Calculated properties

| Compound | Space group | Case | Method | E_strain [meV per atom] | Average in-plane normal stress (+ tensile, − compressive) [GPa] |
|---|---|---|---|---|---|
| SiSn | I-4 | +1.6% biaxial strain in the (001) plane, other dimensions held | GFN1-xTB (tight binding) | 5.720 | 2.100 |